Calculated properties

| Crystal | Case | Method | Remark | Result |
|---|---|---|---|---|
| t-ZrO₂ (001) slab in vacuum (P42/nmc, 7 cation layers) | Miller indices referred to a 3.6 × 3.6 × 5.2 Å cell, clean surface | one-shot HSE06 on r2SCAN+rVV10 orbitals and geometries | this method missed its lab check; the k-mesh can miss a band edge | mean bulk-based ionization potential (IP) of the top and bottom surfaces 8.86 eV |
| Pca2_1 Hf₀.₅Zr₀.₅O₂ (101) slab in vacuum (5 cation layers) | spontaneous polarization along c, Hf/Zr/Hf/Zr plane sequence, bare slab | r2SCAN+rVV10 | the same calculation in HSE06 missed its lab check; it may have no barrier to the lower form; only metastable; the k-mesh can miss a band edge | bulk-referenced ionization potential of the positively polarized surface 6.24 eV; bulk-based ionization potential (IP) of the negative polar face 7.27 eV |